anti-Ruddlesden–Popper Ca₄Bi₂O(100) surface, 11.8 Å thick layer / r²SCAN / nearest-neighbor distance averaged over all atoms: 2.698 Å / vertical distance between the film's topmost and bottommost nuclei: 9.996 Å / shortest interatomic distance d_min: 2.299 Å
alpha-Al2O3 (R-3c), (0001) surface, 4.4 Å film / GGA-PBEsol (remark: doubtful: it includes the strain energy of another functional's geometry) / specific surface energy: 2.09 J/m² [observed: Al2O3 (R-3c): mean surface energy 1 J/m² (from equilibrium with liquid nickel, sessile drop)]
α-LaC₂(100) surface, 7.8 Å thick layer / GGA-PBEsol / nearest-neighbor distance averaged over all atoms: 1.738 Å / vertical distance between the film's topmost and bottommost nuclei: 5.888 Å / shortest interatomic distance d_min: 1.280 Å
PbF4 (I4/mmm), sheet, 1 layer / PET-OMAD-S+D3(BJ) (machine-learned potential) / cleavage energy Ecl: 0.26 J/m²